Simulation summary

| formula | space group | system | functional | result |
|---|---|---|---|---|
| tetragonal Hf4MoSi3 | I4/mcm, #140 | +1.6% biaxial (110) strain at constant perpendicular cell length | DFT (PBEsol) | average DOS within approximately ±0.4 eV of the Fermi level 0.564 states/eV per atom; E(ε) − E(0) 10.71 meV atom⁻¹; average in-plane normal stress (+ tensile, − compressive) 6.079 GPa |
| MgCd2Sc6Pb3 | C2/m | - | DFT (PBEsol) | average DOS within approximately ±0.4 eV of the Fermi level 0.974 states/eV per atom; modulus of rigidity (Hill average) 34.41 GPa; Hill Young's modulus EH 88.40 GPa; isotropic Poisson ratio (VRH) 0.285; vL (polycrystal) 4.001 km/s; vt (polycrystal) 2.196 km/s |
| triclinic FeNi2Pt3 | P1, #1 | P1 ordering | r2SCAN+rVV10 | average DOS within approximately ±0.4 eV of the Fermi level 0.760 states/eV per atom; spin polarization near EF -55.10 %; largest on-site spin moment 3.397 μ_B |
| trigonal ordered Hf0.8Zr0.2S1.6Te0.4 | P3m1, #156 | - | DFT (PBEsol) | average DOS within approximately ±0.4 eV of the Fermi level 0.246 states/eV per atom |
| monoclinic Al7Nb2Ni2Ta | Cm, #8 | +3% [010] uniaxial strain, lateral dimensions fixed | hybrid DFT (HSE06) | average DOS within approximately ±0.4 eV of the Fermi level 0.393 states/eV per atom |
| trigonal AsGa5N5Sb | P3m1, #156 | - | DFT-LDA | average DOS within approximately ±0.4 eV of the Fermi level 0.076 states/eV per atom |
| rhombohedral O12OsSb6 | R-3, #148 | lattice fixed to that of OsBi6O12 | optPBE-vdW | average DOS within approximately ±0.4 eV of the Fermi level 0.337 states/eV per atom |
| hexagonal Cu3Nb2Ni | P63/mmc, #194 | - | vdW-DF2 | average DOS within approximately ±0.4 eV of the Fermi level 1.006 states/eV per atom |
| SiGe | Cm | on the lattice of SiSn | DFT (PBEsol) | average DOS within approximately ±0.4 eV of the Fermi level 0.080 states/eV per atom |
| Cr4AlN3 | P63/mmc | - | AM05 | average DOS within approximately ±0.4 eV of the Fermi level 0.812 states/eV per atom; spin polarization near EF 48.88 %; largest on-site spin moment 2.357 μ_B |
| monoclinic MnPd4Pt | C2/m, #12 | biaxial ε∥ = +2%, (001) plane | DFT (PBEsol) | average DOS within approximately ±0.4 eV of the Fermi level 1.106 states/eV per atom; largest on-site spin moment 3.939 μ_B; E(ε) − E(0) 12.24 meV atom⁻¹; average in-plane normal stress (+ tensile, − compressive) 6.260 GPa |
| hexagonal Bi2GaLa | P6/mmm, #191 | - | BEEF-vdW | average DOS within approximately ±0.4 eV of the Fermi level 0.324 states/eV per atom |